## bare W(110), surface W atom (bonded to 10 W, and to 3 C of the adsorbate; 0.1 Å above the adsorbate-free surface's top heavy atom) beside reacted hexafluorobutadiene (split into 3 × F (on W) and C4F3 (on W)), coverage 0.88 per nm²
r2SCAN on r2SCAN+rVV10 geometries results
remark: other products may be lower
Bader charge of W (ground state): 0.38 e
Bader charge of W (with the core hole, counting its charge): -0.20 e